First-principles data

orthorhombic caesium aluminium hydride, cobalt substitutional on aluminum, 1/4 substitution by AM05 (remark: doubtful: it includes the strain energy of another functional's geometry) => ΔE_sub 0.07 eV
beta-Si3N4 in P63/m, (0001) surface, 7.3 Å film by WC => ionization potential 5.78 eV
ordered In₀.₂₅Ga₀.₇₅S in P3m1, antimony substitutional on sulfur (site 1 of 4), 1/16 substitution by PBE+D3(BJ) (remark: doubtful: the moment doesn't fit the electron count, so bands are partly filled on this k-mesh) => total spin magnetic moment of the cell 0.556 μ_B, highest spin magnetic moment among all atomic sites 0.150 μ_B
Li₃GaAl₂O₆ in C2/m, mercury substitutional on aluminum, 1/6 substitution by HSE06@PBE => theoretical maximum gap around the Fermi energy 3.502 eV, theoretical energy gap between occupied and unoccupied states 0.937 eV, total spin magnetic moment of the cell 1 μ_B, highest spin magnetic moment among all atomic sites 0.221 μ_B
TaRuCoAl in P4mm, (110) surface, 4.4 Å film by DFT-PBE (remark: doubtful) => density of states N(E) averaged over approximately EF ± 0.2 eV 0.908 states/eV per atom
ordered Si₀.₅Ge₂.₅N₄ in Cc, sulfur substitutional on nitrogen (site 6 of 8), 1/16 substitution by DFT-PBEsol => cell parameter a 8.262 Å, length of lattice vector b 14.20 Å, c-axis length 5.968 Å, average distance from the impurity site to the 3 nearest atoms 2.294 Å, relative change in mean atomic volume 3.418 %
ZnCdTeSe in Pmm2 by PBE+U+D3(BJ) => max. Γ phonon freq. (computed cell) 191.6 1/cm
LiAuI₄ in P2₁/c, 2D sheet, N = 2 layers by HSE06@PBE => E_vac − E_CBM 5.30 eV
wurtzite magnesium telluride (112̄0) surface, film thickness 6.8 Å by DFT-PBEsol => ionization potential 5.80 eV
ordered Sn₀.₅Si₀.₅O₂ in C222₁, neutral oxygen vacancy defect (site 2 of 2), 24-atom supercell, referenced to the pure elements by DFT-r2SCAN => E_f 3.69 eV
WS₂ (tungsten(IV) sulfide) in P6₃/mmc, chlorine substitutional on sulfur, 1/16 substitution by PBE0 => theoretical maximum gap around the Fermi energy 0.794 eV, theoretical energy gap between occupied and unoccupied states 0.000 eV, total spin magnetic moment of the cell 1 μ_B, highest spin magnetic moment among all atomic sites 0.238 μ_B [experiment: undoped WS2 (2H, P63/mmc): band gap = 1.35 eV (bulk)]
AgCuNiSn in Pmm2, indium substitutional on tin (site 2 of 2), dopant: In, 12.5% by DFT (LDA) => density of states N(E) averaged over approximately EF ± 0.4 eV 0.430 states/eV per atom
SrCu₅ in P6/mmm, neutral strontium vacancy defect, in-plane strain: +3% biaxial, plane: (0001), cell size: 36 atoms, μ_Sr at the Sr-rich limit by DFT-PBE => E_f 2.44 eV
Hf₂Ti₂CN₃ in R3m by DFT-PBE (remark: doubtful: it includes the strain energy of another functional's geometry) => formation energy -1.70 eV/atom
thortveitite-type YPS, aluminum substitutional on silicon, 1/6 substitution by DFT-PBEsol => total spin magnetic moment of the cell 1 μ_B, highest spin magnetic moment among all atomic sites 0.291 μ_B
NiNbO₄ (001) surface in P2/c, film thickness 7.5 Å by r²SCAN+rVV10 (remark: doubtful: it includes the strain energy of another functional's geometry) => surface energy per unit area 1.50 J/m²